DFT results

| compound | functional | Hirshfeld charge on the Mo in the first reactant [e] | C-I distance (reacting bond in the second reactant) [Å] | C-I Mayer bond order (reacting bond in the second reactant) | Hirshfeld charge on the C at the reaction site in the second reactant [e] |
|---|---|---|---|---|---|
| gas-phase oxidative addition MoHCp(CO)2 + CH3CH2I → MoH(C2H5)CpI(CO)2 | ωB97X-D3(BJ) | 0.36 | 2.13 | 1.03 | -0.08 |